Calculations on Rb3(SeH)Se (P2_1/c, no. 14) with r2SCAN+rVV10 yield a volume per atom of 34 Å³/atom. Calculations on the (112) facet of YB2C2 (P4/mbm, no. 127) with DFT-PBEsol yield a vacuum work function of 2.7 eV. With a search for hops corrected in HSE06 (with a learned potential, which alone relaxed some or all structures), we obtain for Sr2FeTaO6 (P2_1/c, no. 14) (remark: here with no correction for the supercell's size) an energy barrier for interstitial hydrogen migration in three dimensions with the HSE06 hybrid functional of 0.359 eV. Calculations on CuIn7Si4F24 (P-43m, no. 215) with PBE0 yield a net spin moment of 0.0 μB/atom. With DFT-r2SCAN, we obtain for Y12Ag5In (Immm, no. 71) a density ρ of 5.68 g/cm^3, a formation energy ΔEcp relative to the most competing phases of 33 meV/atom, a cohesion energy of 3.91 eV per atom and an electronic density of states at the Fermi level N(EF) of 0.80 per eV per atom. With DFT-r2SCAN, we obtain for the (100) facet of BaCaTi2O6 (Amm2, no. 38) (remark: from the mean of two faces 2.9 eV apart; about 0.4 eV more on a face of like energy; a learned potential puts a cut that couldn't be used 0.08 J/m² lower) a depth of the conduction band minimum below the vacuum level in semilocal DFT of 2.38 eV and an ionisation potential from a semi-local functional of 4.89 eV. With TASK, we obtain for ZnAlON (Pca21) a calculated min. direct gap minus Eg (TASK mGGA) of 0.00 eV. With r2SCAN+rVV10, we obtain for the (110) surface of Ba3Sn2 (P4/mbm) a vacuum work function of 2.3 eV. Calculations on BaAl2O(BO3)2 (R32) with the study of doping limits (r2SCAN, against HSE06's band edges) yield an n-type doping limit (E_CBM − EF) of 0.72 eV, a VBM-referenced Fermi energy at the hole-doping limit of 1.85 eV and a min(n-type doping limit below CBM, p-type doping limit above VBM) of 0.72 eV. Calculations on the (100) surface of TaNbO4 (C2/m) with DFT-r2SCAN yield an E_surf of 1.2 J m-2. With DFT-r2SCAN, we obtain for LiRh3 (Imm2, no. 44) a density ρ of 9.90 g/cm^3, a formation energy ΔEcp relative to the most competing phases of -35 meV/atom, a cohesion energy of 4.60 eV per atom and an electronic density of states at the Fermi level N(EF) of 0.80 per eV per atom. With DFT-r2SCAN, we obtain for C14 MgCo2 (P6_3/mmc, no. 194) a G-modulus of 56 GPa and a Young's modulus of elasticity of 146 GPa. With the study of a defect in HSE06 (with r2SCAN+rVV10's lattice and size correction), we obtain for Li in an interstitial position in Pb2Ti3O8 (C2/m, no. 12) an EC − ED (HSE06) of 0.40 eV and a deepest defect level from the nearest band edge (HSE06) of 0.40 eV. Calculations on BaGe2P2 (P4_2mc, no. 105) with DFT-r2SCAN yield an E_form of -0.6 eV per atom. With DFT-r2SCAN, we obtain for VNi2Ir (I4/mmm, no. 139) an E_form of -0.3 eV per atom. With r2SCAN+rVV10, we obtain for Li9AgCd2 (P-1, no. 2) a volume per atom of 18 Å³/atom.